RPA@r2SCAN predicts that tetragonal NbVIr2 (P4/mmm) has a ΔE_mix vs. P4/mmm NbIr and P4/mmm VIr of 10.91 meV per atom.
GGA-PBEsol gives tetragonal NbV3Ir4 (I4/mmm) (remark: doubtful: the cell and its end members may not have kept one structure) a ΔE_mix vs. P4/mmm NbIr and P4/mmm VIr of 24.11 meV per atom.